Computed values

aqueous [Ru(C2H4NO2)3] complex, octahedral, doublet, ligand bound by 3 amine N and 3 carboxyl O; ligand, in any protonation state: glycinate
functional: ωB97M-V/SMD//B3LYP-D4 with no outer waters
IAO partial charge of Ru: 1.22 e
mean intrinsic atomic orbital charge per glycinate ligand: -0.41 e
maximum hydrogen IAO charge: 0.351 e
integrated spin density on Ru: 0.92